r²SCAN predicts that an O vacancy near the SiO2/polar-GaN interfaces (1.1 Å into the amorphous SiO2 from interface 2, the N face, (000-1), of GaN against SiO2, total charge 0, reaction: Si-Si + HF → Si-F + H-Si) (remark: one path at one site in one model; more than one step, with one saddle converged; not checked against measurements) has an apparent activation energy relative to the separated neutral site and gas-phase HF of 1.41 eV.

r²SCAN predicts that an O-vacancy center near the interface of a nitrided SiO2 gate dielectric on polar-oriented 4H-SiC (5.6 Å into the amorphous SiO2 from interface 1, the Si face, (0001), of 4H-SiC against nitrided SiO2, total charge 0, reaction: Si-Si + HF → Si-F + H-Si) (remark: one path at one site in one model; may include a change elsewhere in the stack; more than one step, with one saddle converged; not checked against measurements) has an apparent activation energy relative to the separated neutral site and gas-phase HF of 1.07 eV.

r²SCAN+rVV10 predicts that a regular Al-O bond in the near-interface region of Al2SiO5 on the (0001) surface of GaN (1.4 Å into the amorphous Al2SiO5 from interface 1, the Ga face, (0001), of GaN against Al2SiO5, total charge 0, reaction: among the atoms of Al-O + HF, a step that breaks O-H, O-Al, O-Al, Al-F, Al-O and Al-F and forms O-H, Al-O, Al-F and Al-O) (remark: one path at one site in one model; a more direct path may be much lower; an end point may not be fully relaxed; more than one step, with one saddle converged; not checked against measurements) has an apparent activation energy relative to the separated neutral site and gas-phase HF of 1.08 eV.

r²SCAN+rVV10 gives oxygen vacancy near the a-Al2O3/a-SiO2 interface (6.1 Å into the amorphous SiO2 from interface 1, total charge 0, reaction: among the atoms of Si-Si + HF, a step that breaks F-H and forms Si-H and Si-F) (remark: one path at one site in one model; a more direct path may be much lower; may include a change elsewhere in the stack; not checked against measurements) an apparent activation energy relative to the separated neutral site and gas-phase HF of -0.31 eV.